Formula & Case & Method & Remark & Result \\
\hline
Ge(100)-2×1 saturated with one OH and one H per dimer (OH groups aligned on one side of the row) & band of the bend of GeH bonded to three Ge (2 modes per cell) at the reacting site after the step O-H* + MoO2Cl2 → O-MoO2Cl* + HCl, 1.3 nm² cell & rev-vdW-DF2 & the product may have lower forms & ω_harm (intensity-weighted mean) 521 cm^-1 \\
O* + NH2* → OH* + NH* on Al-terminated θ-CuAl2(001) & - & harmonic transition-state theory on r2SCAN+rVV10//rev-vdW-DF2 & the same calculation in rev-vdW-DF2 missed its lab check on barriers; the saddle has no imaginary mode on a rigid slab & log10 of the forward rate constant in site⁻¹ s⁻¹ at 200 °C and unit coverages -3.5; log10 of the forward rate constant in site⁻¹ s⁻¹ at 300 °C and unit coverages -0.6; log10 of the forward rate constant in site⁻¹ s⁻¹ at 400 °C and unit coverages 1.4; lg(k_rev/s⁻¹) at 300 °C, site-normalised, unit coverages 3.6 \\